HSE06 hybrid DFT run on Ge1 Rh1 Te1 (Pbca, #61), Br dopant on a Te site (remark: further charges may be stable) finished: transition level ε(+/0) measured from the VBM = 0.66 eV, transition level ε(+/0) measured down from the CBM = 0.00 eV
r2SCAN+rVV10 run on I1 Lu1 S1 (Pmmn, #59) finished: layer height h from lowest to highest nucleus = 6.51 Å, interlayer distance in the bulk crystal = 9.08 Å, shortest interlayer contact distance d_min = 4.21 Å
r2SCAN meta-GGA run on (01-1)-oriented Gd5 O24 Y11 surface (P1, #1), outermost layer GdO3, subsurface 2 Y, from the bulk band edges finished: ionization potential (IP) = 4.92 eV
r2SCAN meta-GGA run on α-diniobium carbide (Pnma, #62), dilute limit of Bi doping (remark: it replaces Nb) finished: heat of solution ΔH_sol at the solubility limit = 4.00 eV, ΔV = 5.6 Å³ per solute atom
PBE0 run on c-indium oxide, O monovacancy neighboring a Zr dopant on an In site finished: transition level ε(3+/2+) measured from the VBM = 2.72 eV, transition level ε(2+/+) measured from the VBM = 2.75 eV
r2SCAN with HSE06 band edges run on rhombohedral B4C (R-3m), Si on C's site, site 3a at 0 0 0 (remark: further charges may be stable) finished: zero-phonon transition energy for electron capture by the q = +1 defect = 1.63 eV, d_FC (electron capture, initial charge state +1) = 0.28 eV, avg. phonon energy (e⁻ capture at q = +1) = 77 meV, classical ΔE_b for nonradiative electron capture at charge +1 = 1.63 eV, luminescence peak if a centre of charge +1 captures an electron radiatively = 1.35 eV, emission linewidth at 300 K for electron capture by the +1 charge state = 0.36 eV
r2SCAN meta-GGA run on (110)-oriented Ba5 Ir2 O10 surface (C222_1, #20), outermost layer a half layer of Ba4O2, subsurface O finished: direction-averaged surface stress (tensile positive) = 0.3 N/m
r2SCAN+rVV10 with HSE06 band edges run on In2 Se4 Sr1 (Fddd, #70), Se on the In site, 32h site at (0.09, 0.0, 0.95) (remark: further charges may be stable) finished: number of unpaired spins in charge state +3 = 0.00, number of unpaired spins in charge state +1 = 0.00, number of unpaired spins in charge state 0 = 1, number of unpaired spins in charge state -1 = 0.00, number of unpaired spins in charge state -3 = 0.00